Simulation summary

[r2SCAN+rVV10] CsSeTe₂YZn in Cmcm, orthorhombic: heat of formation = -1.43 eV per atom
[r²SCAN] AgF₆Pd₂ in P4₂/mnm, tetragonal: m_e* (∥ ab) = 1.2 m_0, electron effective mass along c = 5.4 m_0
[r²SCAN] B₄BaBi₂O₁₀ in P2₁/c, monoclinic: effective mass of holes at 2° to the c-axis = 2.1 m_0, hole mass along the b-axis = 5.1 m_0, hole effective mass m_h* at 2° from the (100) normal = 9.0 m_0
[r²SCAN] Ge₃S₄Sc₈Se in R3̄m, rhombohedral: unscreened free-carrier plasma energy ħω_p = 3.68 eV, lowest plasmon excitation energy = 18.02 eV, opaque-surface solar absorptance α_sol = 57 %, visible light transmission (VLT) through a 10 nm film = 35 %, energy width ΔE of the hyperbolic window = 0.00 eV, interband ε_2 averaged over 800–2500 nm = 9.7
[r2SCAN+U] Cr₂O₁₂W₃ in R3̄, rhombohedral: average partial charge on chromium by Bader partitioning = 2.02 e, average partial charge on tungsten by Bader partitioning = 3.06 e, average partial charge on oxygen by Bader partitioning = -1.10 e
[r2SCAN+U] Ba₂CoO₆Ti in C2/m, monoclinic: electron DOS effective mass = 12 m_0, CB effective density of states at 300 K = 9.8e+20 cm⁻³, energy offset of the next same-spin conduction band = 0.11 eV, hole mass = 4.8 m_0, hole density-of-states effective mass = 3.9 m_0, 300 K effective density of valence-band states N_V = 2e+20 cm⁻³
[r²SCAN] Sc5Sb2Te2 in Cmce: 3d-projected electron count per Sc site in the occupied bands = 2.0, occupied Sc 3d band centre relative to E_F = -2.03 eV, 5s-projected electron count per Sb site in the occupied bands = 1.5, occupied Sb 5s band centre relative to E_F = -10.34 eV, 5p-projected electron count per Sb site in the occupied bands = 3.9, occupied Sb 5p band centre relative to E_F = -3.60 eV
[r²SCAN] CaF₁₁Hf₂ in Ibam, orthorhombic: heat of formation = -3.75 eV per atom
[r2SCAN+U] BMnO₄Pb in Pnma, orthorhombic: average on-site plus induced spin moment μ_s per Mn = 4 μ_B
[r2SCAN+rVV10 shifted to the HSE06 gap] CuIP₄Se₄ in Cmce, orthorhombic: computed absorption onset relative to the band gap = 0.19 eV, direct absorption edge (α = 10 μm⁻¹) = 3.06 eV, 589 nm absorption coefficient due to k-conserving transitions = 0.00 per μm, ideal solar cell efficiency for a 0.5 μm thick absorber with direct absorption only = 9.1 %
[r2SCAN+rVV10] Cl₁₂CuRb₄Sb₂ in C2/m, monoclinic: heat of formation = -1.61 eV per atom
[r²SCAN] Ho₅Tl₃ in P6₃/mcm, hexagonal (remark: 4f levels left out): computed band gap = 0.00 eV
[r²SCAN] Ba₄N₁₂Te in R3̄, rhombohedral: average partial charge on barium by Bader partitioning = 1.44 e, average partial charge on nitrogen by Bader partitioning = -0.36 e, average partial charge on tellurium by Bader partitioning = -1.44 e
[r2SCAN+rVV10] AgBa₄Ga in P4/mmm, tetragonal: d ln μ/d ln V of the magnetic moment μ = 0.27, K = 16.4 GPa
[HSE06] C3H12B5NO10 in P-1: computed band gap = 8.00 eV
[r²SCAN] Ca2Au5Si in I4mm: bulk resistivity times mean free path along the axis where the product is largest = 44.6 ×10⁻¹⁶ Ω m²